DFT results

Compound; Space group; Case; Theory; Remark; Result
gas-phase dissociative ionization e⁻ + iPrNH2 → (CH3)2CNH2⁺ + H + 2 e⁻; -; parent molecule: isopropylamine; ωB97M-V//ωB97X-D3(BJ); -; thermochemical threshold energy at 0 K 9.00 eV
third transition state in the aqueous oxidation of the Si-Si bond of Si(SiH3)(OH)2-SiH3 (a cluster model of silicon) by H2O2; -; "3 further explicit waters, etchant at 1 mol/L, multistep oxidation; at this point: Si-O forms, Si-Si breaks, O-O breaks and 3 H transfers"; ωB97M-V/SMD//B3LYP-D4; -; "Si-Si Wiberg bond order (bond to the leaving group) 0.67; intrinsic atomic orbital charge on the central Si 1.21 e; intrinsic atomic orbital charge on the leaving Si 0.29 e"
a-SiO2 with a surface OH coverage of 4.1 per nm²; -; bis(cyclopentadienyl)cobalt adsorbed, 1.45 nm² supercell, gas pressure 10 Pa; transition-state theory on HSE06-D3(BJ)//r2SCAN+rVV10; "not checked against measurements; one patch of a glass that a learned potential made; the slab has a lower form"; log10 of the equilibrium fractional coverage by the intact molecule, ignoring reactions (250 °C) -4.6
reaction Ta(NH3)* → Ta* + NH3* on N-terminated ε-TaN(10-11); -; -; optB88-vdW//rev-vdW-DF2; this method puts whole depositions too far uphill; reaction energy (each species adsorbed separately) -0.04 eV
CH3CH2C* → CH3CHC* + H* on Al/Sc-terminated Al3Sc(111); -; -; rev-vdW-DF2; -; "C-H distance in the transition state (breaking bond) 1.60 Å; magnitude of the transition state's imaginary frequency (rigid slab) 995 cm-1; net Bader charge on the adsorbate in the transition state -1.98 e; zero-point correction to the forward barrier -0.16 eV"
gas-phase reaction cyclo[C(C(CH2)(CH3))CHCHC(CH3)CHCH] → cyclo[C(C(CH2)2)CHCHC(CH3)CHCH] + H; -; -; ωB97M-V//PBE0-D3(BJ); -; reaction enthalpy at 298 K 367.4 kJ/mol
Al7InN8; Cm; hydrogen interstitial (H_i), ordered alloy, chemical potentials referenced to the elemental phases; rev-vdW-DF2 with HSE06 band edges; "a lower state may be missing; not checked against measurements"; "formation energy with Fermi level in mid gap 0.86 eV; most stable charge with Fermi level in mid gap 1 e"
gaseous W(O)H2; -; name: dihydridooxotungsten; r2SCAN-D4//ωB97X-D3(BJ); "not checked against measurements; a ground state's spin is unsure"; "adiabatic electron affinity 1.27 eV; anion vertical detachment energy 1.30 eV"
SiO2/Si(110) interface; -; "Si atom (bonded to 1 H at 1.59 Å and 3 Si at 2.34 to 2.35 Å; bonded to the added H; 6.2 Å into the Si from the interface) at interstitial H (charge +1; 7.6 Å into the Si from the interface) in a stack"; HSE06 hybrid DFT; one small model of the interface; intrinsic-atomic-orbital (IAO) charge of Si (ground state) 0.22 e
non-crystalline Ga-Zn oxide of metal composition Ga:Zn = 2:1; -; "O atom (bonded to 2 Ga and 2 Zn; 3.82 Å from the defect) at interstitial H (charge -1; as a hydroxyl; nearest metals Ga at 2.4 Å, Ga at 2.4 Å, Ga at 2.5 Å, Ga at 2.5 Å and Ga at 2.6 Å)"; LAK on r2SCAN geometries; "such values missed their lab check; a learned potential made the glass; metals trap two of the electrons, and in HSE06 such forms are almost never as stable as charge +1"; quadrupole coupling C_Q of ¹⁷O -2.78 MHz
two-atom system of uncharged Ag and Ta in free space; -; lowest state identified, spin-unrestricted SCF; scalar-relativistic r2SCAN; -; "expectation value of S² (1.5 Å apart) 6.02; expectation value of S² (1.6 Å apart) 6.02; expectation value of S² (1.8 Å apart) 6.02; expectation value of S² (2 Å apart) 6.02; expectation value of S² (2.2 Å apart) 6.02; expectation value of S² (2.4 Å apart) 6.02"
CHC(O)CHC(C)O(ads) → CC(O)CHC(C)O(ads) + H(ads) on the Mo(111) surface; -; -; harmonic transition-state theory on r2SCAN+rVV10//rev-vdW-DF2; the same calculation in rev-vdW-DF2 missed its lab check on barriers; "log10 of the forward rate constant in s⁻¹ (200 °C) 4.8; log10 of the forward rate constant in s⁻¹ (300 °C) 6.3; log10 of the forward rate constant in s⁻¹ (400 °C) 7.4; log10 of the backward rate constant in s⁻¹ (300 °C, per site at unit coverages) 5.6"
chlorinated (-111) facet of m-HfO2 carrying 9.2 Cl per square nanometre; -; reaction Hf* + 4 Cl* + NH3(g) → Hf vacancy + HfCl4(NH3)(g) at a top Hf atom (originally bonded to 4 O and 3 Cl), A = 1.31 nm² per surface cell; RPBE//r2SCAN+rVV10; "not checked against measurements; includes the strain of a crowded layer; may include a rearrangement of the surface"; overall reaction energy per atom removed -3.08 eV
H-terminated Si(100)-(2×1) (one H per dimer atom); -; band of the symmetric C-H stretch of CH3 bonded to C (3 modes per cell) at the reacting site after the step Si-H* + Hf(NEtMe)4 → Si-Hf(NEtMe)3* + HNEtMe, A_cell = 1.2 nm²; r2SCAN+rVV10; "not checked against measurements; this method's intensities are noisy on Si and Ge, and weak ones by twofold or more; the product may have lower forms"; infrared intensity (per cell, field normal to the surface) 26 km/mol
HCHO* -> CH2* + O* on δ-Ni2Si(100) with Ni termination, in the b < a < c setting; -; -; RPBE//rev-vdW-DF2; -; "activation barrier from the adsorbed reactant 0.71 eV; energy of the transition state relative to the gas-phase reactant 0.27 eV"
Ir(111) surface with a 1/4 ML (2×2) oxygen overlayer in fcc hollow sites; -; "surface Ir atom (bonded to 9 Ir, and to O of the adsorbate; 1.2 Å below the adsorbate-free surface's top heavy atom; Ir-Ir 2.66 to 2.77 Å, Ir-adsorbate O 1.98 Å) beside reacted acetic acid (split into C2H3O (on Ir and O) and OH (on Ir)), adsorbed at an areal density of 0.98/nm²"; PBEsol ΔSCF on r2SCAN+rVV10 geometries; other products may be lower; "core-level Ir 4f7/2 binding energy (from the Fermi level, calibrated to one measured line) 60.96 eV; core-level Ir 4f7/2 binding-energy shift (relative to the substrate's own line) 0.15 eV"
ZnGaInO4; P2/m; Au_i migration, with its cations ordered, path: the lowest for long-range travel along one line, charge +1; r2SCAN meta-GGA; "depends on the cell's size; not checked against measurements"; migration barrier 1.00 eV
AlN(10-10), with one NH2 on each top Al and one H on each top N; -; "band of the bend of NH bonded to Al and Hf (the higher in wavenumber of 2 such; one mode per cell) at the reacting site after the step N-H* + HfCl4 → N-HfCl3* + HCl, 0.9 nm² cell"; DFT (PBEsol); "not checked against measurements; the product may have lower forms"; infrared intensity (per cell, field normal to the surface) 51 km/mol
W in place of one Rh atom 3.7 Å below the Rh(100) surface; -; -; rev-vdW-DF2; this method missed its lab check on pure metals; substitution energy (W taken from solid W, Rh returned to solid Rh) -0.88 eV
gas-phase dissociative electron attachment e⁻ + SnCl2(NMe3) → SnCl(NMe3) + Cl⁻; -; -; ωB97M-V//ωB97X-D3(BJ); not checked against measurements; thermochemical threshold energy at 0 K 0.60 eV
amorphous Si3N4 with 4.3 NH2 and 4.3 NH per nm²; -; "reaction [C5H7O2]* + Ti(NMe2)4 → NMe2* + [C5H7O2]Ti(NMe2)3 (Ti(NMe2)4 = tetrakis(dimethylamido)titanium) at a full inhibitor layer of acetylacetone (enol) (bound by Hacac + NH2* → C5H7O2* + NH3; 3.4 per nm²), 1.16 nm² cell"; HSE06-D3(BJ)//r2SCAN+rVV10; "not checked against measurements; from a constrained structure, not a true saddle; its edge-sharing tetrahedra may be unusually reactive; one patch of a glass that a learned potential made; the slab has a lower form"; "transition-state energy (relative to the separated reactants) 5.06 eV; activation barrier (from the adsorbed state) 5.81 eV"
2H-WSe2; P63/mmc; substitutional antimony impurity at the selenium site (SbSe); r2SCAN+rVV10 with HSE06 band edges; this method missed its lab check; "highest stable charge 0.00 e; lowest stable charge -1 e"
Co(0001) (clean surface); -; reaction MoOCl4 → MoCl4* + O*, slab cell with a surface area of 0.84 nm²; rev-vdW-DF2//r2SCAN+rVV10; "r2SCAN+rVV10 missed its lab check on barriers; other bonds change too; the adsorbed molecule has a nearly broken bond; the path was followed in a higher electronic state"; activation barrier (from the adsorbed state) 0.65 eV
Ga–As bond scission in Ga(OH)2(H2O)-AsH2, a molecular model of GaAs, via acidic hydrolysis with H3O⁺ in water; -; 1 further explicit water, etchant at 1 mol/L, hydrolysis; LC-ωPBE-D3(BJ)/SMD//B3LYP-D4; "this method missed its lab check; the change with temperature is unreliable; the metal has fewer neighbors than in many solids, so may react far more easily than its film; the metal may hold too few waters; with so few waters the separated reactants lie too high, so the etchant seems too reactive; ωB97M-V's barriers on metals are below measured ones"; "log10 of the Eyring rate per bond in s⁻¹ (80 °C, 1 mol/L of etchant) 4.9; log10 of the Eyring rate per bond in s⁻¹ (160 °C, 1 mol/L of etchant) 6.0"
Ru(0001) (clean surface); -; "reaction toluidine → C7H8N* + H* (by N-H scission; toluidine = p-toluidine), 1.01 nm² supercell, gas pressure 10 Pa"; transition-state theory on r2SCAN+rVV10; "this method missed its lab check on sticking probabilities; with estimated vibrations"; "log10 of the prefactor of the reaction from the adsorbed state in s⁻¹ (250 °C) 13.3; log10 of the rate constant of the reaction from the adsorbed state in s⁻¹ (250 °C) 5.8"
dimerized (100) surface of Si0.5Ge0.5 with (2×1) periodicity and one hydrogen atom adsorbed on each dimer atom; -; "surface Ge atom (bonded to H and 2 Ge, and to C of the adsorbate; 0.1 Å above the adsorbate-free surface's top heavy atom) beside reacted CF2 (inserted into a surface Ge-Si bond), adsorbed at an areal density of 0.82/nm²"; r2SCAN on r2SCAN+rVV10 geometries; "one random arrangement of the alloy; other products may be lower"; "Bader charge of Ge (ground state) 0.64 e; Bader charge of Ge (with the core hole, counting its charge) 0.41 e"
CrCl5(H2O)²⁻ (aq); -; six-coordinate octahedral, total spin 3/2; ωB97M-V/SMD//B3LYP-D4 with no outer waters; -; "HOMO energy -8.892 eV; LUMO energy (may be a diffuse state) 0.014 eV; continuum solvation energy -722.8 kJ/mol; dipole moment (about the center of mass) 7.17 D"
Al; Fm-3m; interstitial B at the 1/2⟨110⟩ edge dislocation, Burgers vector 1/2⟨110⟩, line along ⟨112⟩, glide plane (111), one defect per 9.8 Å of line; DFT (PBEsol); the same calculation in r2SCAN missed its lab check; binding energy to the dislocation (positive if they attract) 0.50 eV
bare RuAl(110) surface; -; "surface Ru atom (bonded to 6 Al and 4 Ru, and to O of the adsorbate; level with the adsorbate-free surface's top heavy atom; one of 4 alike) beside reacted O3 (split into 3 × O (on Al and Ru)), adsorbed at an areal density of 1.00/nm²"; r2SCAN ΔSCF on r2SCAN+rVV10 geometries; "its lab check passed, but had no case like this; other products may be lower"; "core-level Ru 3d5/2 binding-energy shift (relative to the substrate's own line) 0.35 eV; initial-state part of the Ru 3d5/2 shift (relative to the substrate's own line) 0.45 eV; final-state (screening) part of the Ru 3d5/2 shift (relative to the substrate's own line) -0.10 eV"
aqueous cleavage of the Hf-O bond of HfF3-OSi(OH)3 (a cluster model of a silicate of Hf) by acid hydrolysis with H3O⁺; -; extra explicit H2O: 3, etchant: 1 mol/L, reaction type: hydrolysis; LC-ωPBE-D3(BJ)/SMD//B3LYP-D4; "this method missed its lab check; the metal has fewer neighbors than in many solids, so may react far more easily than its film; the metal may hold too few waters; ωB97M-V's barriers on metals are below measured ones; forms with a further bridge, which can be much lower, were left out"; "Gibbs energy barrier at 25 °C (largest rise from the reactants or any minimum reached first) 31.1 kJ/mol; log10 of the Eyring rate per bond in s⁻¹ (25 °C, 1 mol/L of etchant) 7.3"
O2 adsorbed on the ScSi (010) face terminated by scandium and silicon (c axis shortest, b axis longest); -; -; RPBE//rev-vdW-DF2; "the same calculation in rev-vdW-DF2 missed its lab check on binding energies; the program warned about an electronic state"; "harmonic free energy of adsorption at 10 Pa (200 °C) -2.24 eV; harmonic free energy of adsorption at 10 Pa (300 °C) -2.00 eV; harmonic free energy of adsorption at 10 Pa (400 °C) -1.77 eV"
reaction [TiF3(OH)(H2O)2] + HF ⇌ [TiF4(H2O)2] + H2O in aqueous solution; -; -; PBE0-D3(BJ)/SMD//B3LYP-D4 with 12 explicit outer waters; not checked against measurements, and ωB97M-V/SMD's mean absolute error on binding constants is 1.8 log units; log10 of the equilibrium constant at 25 °C 4.8